First-principles data

C16H18Br2N2NiO2S4 [P-1] was studied in r2SCAN+rVV10, where its 4p orbital population per Br atom (occupied states) equals 4.9 and its centroid of the occupied Br 4p PDOS (E_VBM = 0) equals -3.80 eV. NiCuAu₄ [#12] was studied in r2SCAN, where its average QTAIM charge of Ni equals 0.33 e, its average QTAIM charge of Cu equals 0.34 e and its average QTAIM charge of Au equals -0.17 e. Within r2SCAN shifted to the HSE06 gap, Ag3Cu3P2S8 [P1] is found to have a zero-frequency electronic refractive index of 2.61, an ε∞ of 6.83, a real part of the complex refractive index at 589 nm of 2.81, a birefringence in the long-wavelength limit of 0.053, a birefringence value (Δn) at λ = 589 nm of 0.065 and an absorption threshold for vertical transitions at α = 1 μm⁻¹ of 2.63 eV. Within r2SCAN+rVV10, RbBiS₂ [#160] is found to have a formation enthalpy of -0.92 eV/atom. Within HSE06, Li₂MnIrO₆ [#5] is found to have a maximum magnitude of the atomic-sphere moment μ(Mn) of 2.63 μ_B, a maximum magnitude of the atomic-sphere moment μ(Ir) of 1.16 μ_B and a maximum magnitude of the atomic-sphere moment μ(O) of 0.23 μ_B. TaRuS4 [Amm2] was studied in r2SCAN+rVV10, where its 4d-projected local density of states at the Fermi level per eV per ruthenium atom equals 0.94, its 5d-projected local density of states at the Fermi level per eV per tantalum atom equals 0.086 and its 3p-projected local density of states at the Fermi level per eV per sulfur atom equals 0.20. Within r2SCAN+rVV10, RhF4 [P21/c] is found to have an electron effective mass m* of 9.00 m₀. Within r2SCAN+rVV10, Y₄Te₃S [#65] is found to have an atomic volume of 27.0 Å³/atom. Within r2SCAN, Sc₂Pt₄GaSi₃ [#115] is found to have a real part of the relative permittivity at 633 nm of 1.1 and an optical dielectric constant (imaginary part, 633 nm) of 15. La2NiSnO6 [R-3] was studied in r2SCAN+U, where its Ni quadrupolar coupling magnitude equals 0.406 MHz, its highest ν_NQR(Ni) equals 0.205 MHz, its tin electric field gradient (Vzz) equals 2.09 ×10²¹ V/m², its Sn-site field-gradient asymmetry parameter equals 0.00, its oxygen electric field gradient (Vzz) equals 5.53 ×10²¹ V/m² and its O-site field-gradient asymmetry parameter equals 0.29. Within r2SCAN, Sc₄SiN₂S [#187] is found to have an absorption cross section per unit volume of a small sphere in water from 400 to 700 nm of 23 μm²/μm³ and an absorption cross section per unit volume of a small sphere in water from 700 to 1350 nm of 5.3 μm²/μm³. NiCuZnAl [#216] was studied in r2SCAN, where its density of states at the Fermi level equals 0.32 per eV per atom. Pr₄CuO₇ [#12] was studied in r2SCAN shifted to the HSE06 gap, where its RI at 589 nm (64° from the c axis) equals 1.99, its refractive index n at 21° from [100] (λ = 589 nm) equals 2.08 and its index of refraction along b at a wavelength of 589 nm equals 2.52. Within r2SCAN, YZr4Co5 [P4/mmm] is found to have an absorption cross section per unit volume of a small sphere in water from 400 to 700 nm of 11 μm²/μm³ and an absorption cross section per unit volume of a small sphere in water from 700 to 1350 nm of 7.5 μm²/μm³. Within r2SCAN shifted to the HSE06 gap, benitoite-type KCaP₃O₉ is found to have an absorption threshold for vertical transitions at α = 1 μm⁻¹ of 8.37 eV, a calculated onset–gap separation (E_onset − E_gap) of 1.33 eV, an absorption threshold for vertical transitions at α = 10 μm⁻¹ of 9.03 eV, a direct contribution to the absorption coefficient at 589 nm of 0.00 per μm and a maximum theoretical PV efficiency for a 0.5-micrometer-thick absorber (direct absorption only) of 0.0 %. SnPO₄ [#12] was studied in r2SCAN, where its formation enthalpy equals -2.09 eV/atom.